First-principles data

Compound  Symmetry  System  Theory  Net spin moment of the cell [μB]  Largest spin moment on one atom [μB]
ScGa₂AlN₄  Cmmm  Fe on the Ga site, 1-in-8 replacement  PBEsol  1  0.952